First-principles data

[rev-vdW-DF2] HfO₂(-111) (monoclinic, clean surface), ordered monolayer of the amine C6H7N (R-NH2 → RNH2*, R = phenyl), 4.58 molecules per nm², 2 per cell (remark: not checked against measurements; protons moved, so the layer isn't quite the equation's product): grafting energy per molecule from the vapour onto the ungrafted surface (favourable when negative) = -1.20 eV, ΔE_rxn per unit area (vs uncoated surface + gas, negative if exothermic) = -5.5 eV/nm²
[rev-vdW-DF2] pristine anatase TiO₂(101), ordered monolayer of the phosphonic acid C2H7O3P (R-PO(OH)2 → RPO3H* + H*, R = ethyl, H* on a surface anion), 5.17 molecules per nm², 2 per cell (remark: not checked against measurements; protons moved, so the layer isn't quite the equation's product): grafting energy per molecule from the vapour onto the ungrafted surface (favourable when negative) = -1.96 eV, ΔE_rxn per unit area (vs uncoated surface + gas, negative if exothermic) = -10.2 eV/nm²